First-principles data

PBE+D3(BJ) run on HfTe₂ (hafnium ditelluride) [P3̄m1], +1.2% [0001] uniaxial strain finished: a-axis lattice constant = 3.876 angstrom, unit-cell parameter c = 6.638 angstrom, ρ = 8.337 g cm⁻³, average nearest-neighbor distance = 2.872 angstrom, d_min(Hf–first shell) = 2.872 angstrom, longest center-to-vertex distance in the Hf coordination polyhedron = 2.872 angstrom [experiment: unstrained HfTe2 (octahedral coordination, P-3m1): a = 3.949, c = 6.651 Å]
PBE+D3(BJ) run on SnBi₂S₆ [R3], (0001) biaxial strain, ε = +1% finished: a-axis lattice constant = 6.498 angstrom, unit-cell parameter c = 18.91 angstrom, ρ = 5.251 g cm⁻³, average nearest-neighbor distance = 2.621 angstrom, d_min(S–first shell) = 2.541 angstrom, longest center-to-vertex distance in the S coordination polyhedron = 2.824 angstrom
DFT (PBEsol) run on In3Al3PAs5 [Cm] finished: a-axis lattice constant = 18.00 angstrom, cell parameter along the b axis = 4.138 angstrom, unit-cell parameter c = 8.259 angstrom, ρ = 4.610 g cm⁻³, average nearest-neighbor distance = 2.490 angstrom, β angle of the conventional unit cell = 103.3 degrees
PBE+D3(BJ) run on Sn4S5Se3 [Cm] finished: a-axis lattice constant = 24.55 angstrom, cell parameter along the b axis = 3.733 angstrom, unit-cell parameter c = 6.452 angstrom, ρ = 5.067 g cm⁻³, average nearest-neighbor distance = 2.621 angstrom, β angle of the conventional unit cell = 104.9 degrees
DFT (PBEsol) run on CdTe (cadmium telluride), (111) biaxial strain, ε = +2% finished: a-axis lattice constant = 6.522 angstrom, ρ = 5.750 g cm⁻³, average nearest-neighbor distance = 2.809 angstrom, d_min(Te–first shell) = 2.809 angstrom, longest center-to-vertex distance in the Te coordination polyhedron = 2.830 angstrom, lattice strain perpendicular to the (111) planes = -1.613 % [experiment: unstrained CdTe (F-43m): density 5.854 g/cm³ (given as specific gravity); unstrained CdTe (zincblende, F-43m): a = 6.481 Å (300 K)]
PBE+D3(BJ) run on W₄S₅Se₃ [P3m1], (0001) biaxial strain, ε = -1% finished: a-axis lattice constant = 3.165 angstrom, unit-cell parameter c = 24.83 angstrom, ρ = 8.732 g cm⁻³, average nearest-neighbor distance = 2.445 angstrom, d_min(Se–first shell) = 2.515 angstrom, longest center-to-vertex distance in the Se coordination polyhedron = 2.522 angstrom
r²SCAN+D3(BJ) run on TaW3S8 [Pmm2], -3% biaxial strain in the (010) plane finished: a-axis lattice constant = 3.114 angstrom, cell parameter along the b axis = 12.38 angstrom, unit-cell parameter c = 5.399 angstrom, ρ = 7.891 g cm⁻³, average nearest-neighbor distance = 2.395 angstrom, d_min(S–first shell) = 2.393 angstrom
DFT (PBEsol) run on Zr₂TiN₃ [P2₁/m], (010) biaxial strain, ε = -2% finished: a-axis lattice constant = 5.339 angstrom, cell parameter along the b axis = 3.195 angstrom, unit-cell parameter c = 7.545 angstrom, ρ = 7.027 g cm⁻³, average nearest-neighbor distance = 2.145 angstrom, d_min(Ti–first shell) = 2.093 angstrom
DFT (PBEsol) run on LaGa₂ [P6/mmm] finished: a-axis lattice constant = 4.296 angstrom, unit-cell parameter c = 4.368 angstrom, ρ = 6.622 g cm⁻³, average nearest-neighbor distance = 2.755 angstrom, d_min(La–first shell) = 3.305 angstrom, longest center-to-vertex distance in the La coordination polyhedron = 3.305 angstrom [experiment: a = 4.32, c = 4.4 Å (AlB2 type)]
DFT (PBE) run on LaLuY₂O₆ [P3m1], (0001) biaxial strain, ε = -2.25% finished: a-axis lattice constant = 3.628 angstrom, unit-cell parameter c = 12.15 angstrom, ρ = 7.045 g cm⁻³, average nearest-neighbor distance = 2.269 angstrom, d_min(Y–first shell) = 2.185 angstrom, longest center-to-vertex distance in the Y coordination polyhedron = 2.571 angstrom
DFT (PBE) run on ScTaO₄ (scandium tantalate) [P2₁], +1% [100] uniaxial strain finished: a-axis lattice constant = 5.109 angstrom, cell parameter along the b axis = 5.080 angstrom, unit-cell parameter c = 5.271 angstrom, ρ = 7.148 g cm⁻³, average nearest-neighbor distance = 2.028 angstrom, d_min(O–first shell) = 1.962 angstrom
DFT (PBE) run on SnSiO₄ [P2], (001) biaxial strain, ε = -1% finished: a-axis lattice constant = 5.795 angstrom, cell parameter along the b axis = 5.092 angstrom, unit-cell parameter c = 9.537 angstrom, ρ = 3.733 g cm⁻³, average nearest-neighbor distance = 1.723 angstrom, d_min(Si–first shell) = 1.619 angstrom
r2SCAN meta-GGA run on Hg3Cd3STe5 [Pmmm], at 6 GPa finished: a-axis lattice constant = 4.077 angstrom, cell parameter along the b axis = 5.883 angstrom, unit-cell parameter c = 12.37 angstrom, ρ = 9.008 g cm⁻³, average nearest-neighbor distance = 2.849 angstrom, d_min(Cd–first shell) = 2.699 angstrom
DFT (PBEsol) run on InGaNAs [P3m1], +2.4% [112̄0] uniaxial strain finished: a-axis lattice constant = 3.744 angstrom, unit-cell parameter c = 12.38 angstrom, ρ = 5.949 g cm⁻³, average nearest-neighbor distance = 2.193 angstrom, d_min(As–first shell) = 2.364 angstrom, longest center-to-vertex distance in the As coordination polyhedron = 2.673 angstrom
DFT (PBEsol) run on Ti₃PtSi₄ [Pm], (001) biaxial strain, ε = -1% finished: a-axis lattice constant = 4.874 angstrom, cell parameter along the b axis = 3.678 angstrom, unit-cell parameter c = 6.424 angstrom, ρ = 6.505 g cm⁻³, average nearest-neighbor distance = 2.447 angstrom, d_min(Si–first shell) = 2.410 angstrom
DFT (PBE) run on KLiH2Te2 [Pm], -1.6% uniaxial strain along [001] finished: a-axis lattice constant = 4.811 angstrom, cell parameter along the b axis = 5.243 angstrom, unit-cell parameter c = 7.057 angstrom, ρ = 2.929 g cm⁻³, average nearest-neighbor distance = 2.024 angstrom, d_min(Li–first shell) = 2.341 angstrom
PBE+D3(BJ) run on TaWS4 [P-6m2], -1% biaxial strain in the (0001) plane finished: a-axis lattice constant = 3.194 angstrom, unit-cell parameter c = 12.06 angstrom, ρ = 7.684 g cm⁻³, average nearest-neighbor distance = 2.429 angstrom, d_min(S–first shell) = 2.414 angstrom, longest center-to-vertex distance in the S coordination polyhedron = 2.443 angstrom
DFT (PBE) run on Al2S3 [R-3c] finished: a-axis lattice constant = 6.073 angstrom, unit-cell parameter c = 16.45 angstrom, ρ = 2.846 g cm⁻³, average nearest-neighbor distance = 2.391 angstrom [experiment: density 2.36 g/cm³ (γ)]
r2SCAN meta-GGA run on D019 trititanium aluminide finished: a-axis lattice constant = 5.753 angstrom, unit-cell parameter c = 4.623 angstrom, ρ = 4.276 g cm⁻³, average nearest-neighbor distance = 2.817 angstrom, d_min(Ti–first shell) = 2.814 angstrom, longest center-to-vertex distance in the Ti coordination polyhedron = 2.939 angstrom [experiment: a = 5.798, c = 4.641 Å (D0_19, powder, 25.5 at.% Al, X-ray diffraction), density 4.23 g/cm³ (DO19)]
DFT (PBEsol) run on MnPtCoNi₅ [Pmmm] finished: a-axis lattice constant = 3.580 angstrom, cell parameter along the b axis = 5.001 angstrom, unit-cell parameter c = 5.030 angstrom, ρ = 11.11 g cm⁻³, average nearest-neighbor distance = 2.481 angstrom
DFT (PBEsol) run on HfSiO₄ (hafnium silicate) [Cmmm], external pressure of 1.5 GPa finished: a-axis lattice constant = 6.318 angstrom, cell parameter along the b axis = 6.487 angstrom, unit-cell parameter c = 2.940 angstrom, ρ = 7.457 g cm⁻³, average nearest-neighbor distance = 1.844 angstrom, d_min(Si–first shell) = 1.764 angstrom [experiment: HfSiO4 (hafnon, zircon type, I41/amd) at ambient pressure: density 7 g/cm³]
DFT (PBEsol) run on CoPt₂NiSi₄ [Pm], -1% [001] uniaxial strain finished: a-axis lattice constant = 5.309 angstrom, cell parameter along the b axis = 3.429 angstrom, unit-cell parameter c = 5.774 angstrom, ρ = 9.797 g cm⁻³, average nearest-neighbor distance = 2.303 angstrom, d_min(Pt–first shell) = 2.365 angstrom
PBE+D3(BJ) run on In3Te4 [R-3m] finished: a-axis lattice constant = 4.285 angstrom, unit-cell parameter c = 39.91 angstrom, ρ = 6.710 g cm⁻³, average nearest-neighbor distance = 2.950 angstrom, d_min(In–first shell) = 2.886 angstrom, longest center-to-vertex distance in the In coordination polyhedron = 3.189 angstrom [experiment: a = 4.27, c = 40.9 Å (hR7)]
DFT (PBE) run on Sb₂OTe₂, sheet finished: a-axis lattice constant = 4.303 angstrom, cell parameter along the b axis = 11.36 angstrom, average nearest-neighbor distance = 2.501 angstrom, out-of-plane distance between the outermost atoms = 4.153 angstrom, d_min(Te–first shell) = 2.787 angstrom, longest center-to-vertex distance in the Te coordination polyhedron = 3.076 angstrom
DFT (PBE) run on SrAg₄PbO₄ [C2], (010) biaxial strain, ε = -3% finished: a-axis lattice constant = 8.659 angstrom, cell parameter along the b axis = 9.445 angstrom, unit-cell parameter c = 6.219 angstrom, ρ = 6.950 g cm⁻³, average nearest-neighbor distance = 2.125 angstrom, d_min(Ag–first shell) = 2.062 angstrom
DFT (PBEsol) run on SnGe₂Te₂Se [P1] finished: a-axis lattice constant = 7.223 angstrom, cell parameter along the b axis = 7.237 angstrom, unit-cell parameter c = 7.433 angstrom, ρ = 6.220 g cm⁻³, average nearest-neighbor distance = 2.743 angstrom
DFT (PBEsol) run on Hf₃MoC₄ [R3̄m], (0001) biaxial strain, ε = +2.25% finished: a-axis lattice constant = 3.276 angstrom, unit-cell parameter c = 30.92 angstrom, ρ = 11.78 g cm⁻³, average nearest-neighbor distance = 2.279 angstrom, d_min(Hf–first shell) = 2.304 angstrom, longest center-to-vertex distance in the Hf coordination polyhedron = 2.312 angstrom
r2SCAN meta-GGA run on Tl6SiGeF14 [Cmmm] finished: a-axis lattice constant = 11.16 angstrom, cell parameter along the b axis = 11.17 angstrom, unit-cell parameter c = 5.907 angstrom, ρ = 7.184 g cm⁻³, average nearest-neighbor distance = 2.144 angstrom, d_min(Si–first shell) = 1.700 angstrom
DFT (PBEsol) run on C15 ScAl₂, external pressure of 2.5 GPa finished: a-axis lattice constant = 7.466 angstrom, ρ = 3.157 g cm⁻³, average nearest-neighbor distance = 2.792 angstrom, d_min(Sc–first shell) = 3.095 angstrom, longest center-to-vertex distance in the Sc coordination polyhedron = 3.233 angstrom, relative volume change = -2.535 % [experiment: ScAl2 (Cu2Mg type, Fd-3m) at ambient pressure: a = 7.58 Å; ScAl2 (Fd-3m) at ambient pressure: density 3.017 g/cm³ (X-ray density)]
r2SCAN meta-GGA run on In₂PSb [R3m], +1.5% [0001] uniaxial strain finished: a-axis lattice constant = 4.387 angstrom, unit-cell parameter c = 22.03 angstrom, ρ = 5.189 g cm⁻³, average nearest-neighbor distance = 2.643 angstrom, d_min(P–first shell) = 2.575 angstrom, longest center-to-vertex distance in the P coordination polyhedron = 2.652 angstrom
DFT (PBE) run on Zn2SSe [P3m1], +1.5% uniaxial strain along [11-20] finished: a-axis lattice constant = 3.940 angstrom, unit-cell parameter c = 6.458 angstrom, ρ = 4.578 g cm⁻³, average nearest-neighbor distance = 2.389 angstrom, d_min(S–first shell) = 2.359 angstrom, longest center-to-vertex distance in the S coordination polyhedron = 2.403 angstrom
DFT (PBE) run on SnSi₅C₆ [Cm], +0.75% [001] uniaxial strain finished: a-axis lattice constant = 16.53 angstrom, cell parameter along the b axis = 3.164 angstrom, unit-cell parameter c = 5.249 angstrom, ρ = 4.008 g cm⁻³, average nearest-neighbor distance = 1.912 angstrom, d_min(C–first shell) = 1.839 angstrom